First-principles data

We ran RPBE//r2SCAN+rVV10 on the etch step HF(g) → F (on 1 In) + H (on 1 O) (HF splitting its H-F bond, starting over Zn and O) on amorphous InGaZnO4 surface with an OH density of 6.9 nm⁻² (surface unit cell of 1.16 nm²) (remark: not checked against measurements; one patch of a glass that a learned potential made; other bonds change too; the surface is metastable, as it has a lower form) and found that its energy of the same dissociation (from the separated reactants to its lowest product found, which may be bonded otherwise than in the equation) is -0.81 eV. When the etch step HCl(g) → Cl (on 1 Ti) + H (on 1 O) (HCl splitting its H-Cl bond, starting over Ti and O) on anatase TiO2(001) hydroxylated to 4.7 terminal OH per nm² (surface unit cell of 1.28 nm²) is calculated with r2SCAN+rVV10 (remark: not checked against measurements; other bonds change too), the energy of the same dissociation (from the separated reactants to its lowest product found, which may be bonded otherwise than in the equation) is -0.70 eV.